{"compound": "amorphous In-Ga-Zn oxide (In:Ga:Zn = 1:3:2)", "system": "O atom (bonded to 2 Ga and 2 Zn at 1.91 to 2.01 Å), defect-free, quenched sample 3", "method": "r2SCAN", "remark": "such values missed their lab check; a learned potential made the glass", "quadrupole coupling C_Q of ¹⁷O [MHz]": -2.43, "field-gradient asymmetry η": 0.52}
{"compound": "amorphous InGaZnO4 of low density (4.75 g/cm³)", "system": "O atom (bonded to 1 In and 2 Ga at 1.81 to 2.13 Å), defect-free, quenched sample 7", "method": "r²SCAN with semicore states", "remark": "such values missed their lab check; a learned potential made the glass", "quadrupole coupling C_Q of ¹⁷O [MHz]": 4.78}
{"compound": "amorphous Ga-Zn-O with Ga:Zn = 5:1", "system": "O atom (bonded to 2 Ga and 1 Zn; 2.77 Å from the defect) at an O vacancy (charge +2; the missing O was bonded to 3 Ga; nearest metals Ga at 2.3 Å, Ga at 2.3 Å, Ga at 2.6 Å, Ga at 2.8 Å and Ga at 3.5 Å)", "method": "r2SCAN", "remark": "such values missed their lab check; a learned potential made the glass", "quadrupole coupling C_Q of ¹⁷O [MHz]": 5.26, "field-gradient asymmetry η": 0.18}
{"compound": "amorphous oxide with a metal composition of In:Ga:Zn = 3:1:1", "system": "O atom (bonded to 4 In; 2.76 Å from the defect) at interstitial H (charge -1; as H on metal; nearest metals In at 1.9 Å, In at 2.1 Å, In at 2.9 Å, In at 3.2 Å and In at 3.7 Å)", "method": "LAK on r²SCAN geometries", "remark": "such values missed their lab check; a learned potential made the glass; usually not the lowest form at this charge; includes a lasting rearrangement of the glass", "quadrupole coupling C_Q of ¹⁷O [MHz]": -2.01}
{"compound": "amorphous oxide with a metal composition of In:Ga:Zn = 1:4:1", "system": "O atom (bonded to 3 Ga; to 2 In and 1 Ga without the defect; 2.61 Å from the defect) at interstitial H (charge -1; as a hydroxyl; nearest metals Ga at 2.4 Å, Ga at 2.5 Å, In at 2.6 Å, Ga at 2.7 Å and In at 2.9 Å)", "method": "LAK on r²SCAN geometries", "remark": "such values missed their lab check; a learned potential made the glass; metals trap two of the electrons, and in HSE06 such forms are almost never as stable as charge +1; includes a lasting rearrangement of the glass", "quadrupole coupling C_Q of ¹⁷O [MHz]": 4.96}
{"compound": "amorphous In-Zn-O with In:Zn = 1:5", "system": "O atom (bonded to 1 In and 3 Zn at 1.93 to 2.12 Å), defect-free, quenched sample 2", "method": "LAK on r²SCAN geometries", "remark": "such values missed their lab check; a learned potential made the glass", "quadrupole coupling C_Q of ¹⁷O [MHz]": -1.11}
{"compound": "amorphous In-Ga-Zn oxide (In:Ga:Zn = 1:3:6)", "system": "O atom (bonded to 1 Ga and 2 Zn; 2.64 Å from the defect) at interstitial H (charge -1; as H on metal; nearest metals Ga at 1.6 Å, Zn at 1.9 Å, Zn at 2.6 Å, Ga at 2.7 Å and Ga at 3.1 Å)", "method": "HSE06 on r²SCAN geometries", "remark": "such values missed their lab check; a learned potential made the glass; usually not the lowest form at this charge", "quadrupole coupling C_Q of ¹⁷O [MHz]": 4.35}
{"compound": "amorphous In-Ga-O with In:Ga = 2:1", "system": "O atom (bonded to 3 In and 1 Ga at 1.95 to 2.30 Å), defect-free, quenched sample 1", "method": "LAK on r²SCAN geometries", "remark": "such values missed their lab check; a learned potential made the glass", "quadrupole coupling C_Q of ¹⁷O [MHz]": -1.20}